Calculated properties

Task: estimate the MACE-MPA-0 (machine-learned potential) result for Zr₂TaSe₂S₃Te (#8) (remark: doubtful: it includes the strain energy of another functional's geometry).
Answer: ΔH_mix relative to Zr₂TaSe₅Te (Cm) and Zr₂TaS₅Te (Cm) -2.309 meV per atom